Simulation summary

Q: What does LAK on r2SCAN geometries give for an O atom (bonded to 1 In and 2 Ga; 2.58 Å from the defect) at interstitial H (charge -1; as H on metal; nearest metals In at 1.7 Å, Ga at 2.6 Å, In at 2.8 Å, In at 3.0 Å and In at 3.4 Å) in amorphous In-Ga oxide (In:Ga = 2:1) (remark: such values missed their lab check; a learned potential made the glass; usually not the lowest form at this charge; includes a lasting rearrangement of the glass)?
A: The quadrupole coupling C_Q of ¹⁷O is 5.36 MHz.

Task: estimate the HISS result for O interstitial near the amorphous HfO<sub>2</sub>/amorphous SiO<sub>2</sub> interface (interface 2, 1.0 Å into a-HfO<sub>2</sub>, bonds to 2 Hf + 1 O (q = +2) and to 2 Hf + 1 Si (q = -2)) (remark: one site in one model; shallow levels aren't counted; the defect moves or rebonds away from this site).
Answer: stable charge with the Fermi level at the VBM of amorphous HfO2 2 e and stable charge with the Fermi level at the CBM of amorphous HfO2 -2 e

Q: What does rev-vdW-DF2 give for EtCpH adsorbed on Si-terminated NiSi2(111) precovered with 13.0 Si per nm² (1.15 nm² cell, EtCpH: 1-ethylcyclopentadiene) (remark: the surface itself rearranges)?
A: The shortest bond from adsorbate C to surface Si is 1.95 Å and the longest C-C bond length within the adsorbate is 1.56 Å.

Task: estimate the rev-vdW-DF2//r2SCAN+rVV10 result for the etch reaction MgO(s) + 2 HCl(g) + 2 THF(g) → MgCl2(THF)2(g) + H2O(g) of MgO(s) (Fm-3m) (remark: only r2SCAN+rVV10 has a lab check's verdict).
Answer: overall reaction energy per atom removed -0.95 eV

Task: estimate the HSE06 on r2SCAN geometries result for an O atom (bonded to 2 Ga and 1 Zn; 2.92 Å from the defect) at an O vacancy (charge 0; the missing O was bonded to 3 Ga; nearest metals Ga at 1.6 Å, Ga at 1.7 Å, Zn at 3.4 Å, Zn at 3.4 Å and Ga at 3.5 Å) in amorphous gallium zinc oxide with an atomic Ga:Zn ratio of 2:1 (remark: such values missed their lab check; a learned potential made the glass; includes a lasting rearrangement of the glass; the sign means little, as η is near 1).
Answer: quadrupole coupling C_Q of ¹⁷O -4.57 MHz

Task: estimate the PBEsol on HSE06 geometries result for La incorporated on the Zr sublattice complexed with Cl incorporated on the O sublattice in m-zirconia (charge -1, spin 1/2, on the O site with 3 Zr at a mean 2.09 Å, about C1 symmetry, nucleus: Zr with 7 O at 2.05 to 2.28 Å, 5.57 Å from the atom with the most spin).
Answer: net spin on the atom (in its Voronoi cell) 0.008 electrons

Task: estimate the RPBE//rev-vdW-DF2 result for the reaction Al(C2H5)Cl* → Al(C2H5)* + Cl* on Al-terminated Ni2Al3(10-11).
Answer: activation barrier from the adsorbed reactant 0.00 eV

Task: estimate the PBEsol on HSE06 geometries result for Na in an interstitial position complexed with B incorporated on the Si sublattice in low quartz (silica) (charge +1, spin 1/2, about C1 symmetry, nucleus: B with 3 O at 1.35 to 1.39 Å, part of the defect, 2.57 Å from the atom with the most spin) (remark: not fully relaxed).
Answer: isotropic ¹¹B hyperfine coupling a -0.71 MHz, axial ¹¹B hyperfine coupling b (A∥ = a + 2b) 0.90 MHz, quadrupole coupling eQVzz/h of ¹¹B 3.07 MHz and net spin on the atom (in its Voronoi cell) -0.002 electrons